HSE06 hybrid DFT predicts that FrAgSnCl4F2 (C2) has a bulk modulus of 8 GPa. PET-MAD-S 1.6 (machine-learned potential) gives CaPtAl2 (R3m) a bulk modulus of 69 GPa. PET-OMAD-S (machine-learned potential) gives MgSc2Zn (P4mm) a bulk modulus of 51 GPa. GGA-PBEsol gives AuAg5Zn6 (C2/m) a bulk modulus of 117 GPa. PET-OMat-S (machine-learned potential) gives CoAlF6 (R-3) a bulk modulus of 34 GPa. r2SCAN meta-GGA predicts that HfZr5FeAs2 (Amm2) has a bulk modulus of 128 GPa. MACE-MPA-0 (machine-learned potential) predicts that Ta6VC7 (R-3m) has a bulk modulus of 359 GPa. GGA-PBEsol predicts that BaSrAgBi (F-43m) has a bulk modulus of 33 GPa. PET-OMat-S (machine-learned potential) gives Zr4ZnInC2 (P-6m2) a bulk modulus of 105 GPa. HSE06 hybrid DFT gives Cu2B2S2TeSe (C2) a bulk modulus of 92 GPa. GGA-PBEsol predicts that CaHfNi2 (P4/mmm) has a bulk modulus of 86 GPa. GGA-PBEsol predicts that FrTlCl3 (Fm-3m) has a bulk modulus of 20 GPa.